Calculated properties

r2SCAN on HSE06 geometries predicts that a hafnium monovacancy in monoclinic hafnium dioxide (charge -1, spin 1/2, about C1 symmetry, nucleus: O with 2 Hf at 1.91 to 1.96 Å, 2.55 Å from the atom with the most spin) (remark: the state is in doubt) has a ¹⁷O quadrupole coupling constant of 1.19 MHz and a spin-up minus spin-down electron count in the atom's Voronoi cell of 0.033 electrons.

r2SCAN on HSE06 geometries predicts that an oxygen monovacancy next to the hydrogen interstitial in quartz (silicon dioxide) (space group #154) (charge 0, spin 1/2, about C1 symmetry, nucleus: O with 2 Si at 1.61 Å, 2.94 Å from the atom with the most spin) (remark: this charge is never the stable one) has a ¹⁷O quadrupole coupling constant of -5.35 MHz and a spin-up minus spin-down electron count in the atom's Voronoi cell of 0.081 electrons.